First-principles data

Calculations on P at the symmetric tilt GB in hcp Ru with boundary plane (112̄1) and tilt axis [11̄00] (1.19 solute atoms per nm²) with RPBE (remark: the same calculation in r2SCAN missed its lab check) yield a solute segregation energy from its most stable site in bulk Ru to the most favourable segregation site (negative for exothermic segregation) of -1.10 eV.